Ge_Nb defect 4.1 Å beneath the Si-terminated (10-12) surface of NbSi2 by r²SCAN+rVV10 on rescaled rev-vdW-DF2 geometries (remark: the same calculation in rev-vdW-DF2 missed its lab check on pure metals) → ΔE_sub (Ge from Ge(s), Nb to Nb(s)) 4.78 eV
amorphous In-Ga-Zn oxide (In:Ga:Zn = 2:1:2), O atom (neighbours Zn at 1.92 Å (which has 5 O), In at 2.01 Å (4 O), In at 2.02 Å (5 O); 3.02 Å from the defect) at an O vacancy (charge +1; the missing O was bonded to 2 In and 1 Zn; nearest metals In at 2.0 Å, In at 2.1 Å, Zn at 2.3 Å, Zn at 2.9 Å and Ga at 3.6 Å) by LAK on r²SCAN geometries (remark: a learned potential made the glass; it may ionize in a larger cell; this form is never the stable one in HSE06) → s-like net spin within the atom's PAW radius 0.005 electrons, p contribution to the atom's net spin in its projector augmented-wave (PAW) sphere 0.039 electrons
acac(ads) → CH3CCHC(CH3)O(ads) + O(ads) on RhAl(110) with mixed Al/Rh termination, acac: acetylacetonate by harmonic transition-state theory on rev-vdW-DF2 (remark: this method missed its lab check on barriers) → log10 of the forward rate constant in s⁻¹ at 200 °C 9.0, log10 of the forward rate constant in s⁻¹ at 300 °C 9.7, log10 of the forward rate constant in s⁻¹ at 400 °C 10.1, log10 of the reverse rate coefficient in s⁻¹ per surface site at 300 °C, for unit coverages of the reacting species 7.6
aqueous reaction CH3COOH + Al(OH)2(NHAl(OH)2(H2O))(H2O) → Al(OH)2(OC(O)(CH3))(H2O) + Al(OH)2(NH2)(H2O), undissociated molecules at 1 mol/L in pure water, no explicit solvent by r²SCAN-D4/SMD//B3LYP-D4 (remark: checked against only a few measurements) → ΔG_rxn at 25 °C -44.0 kJ/mol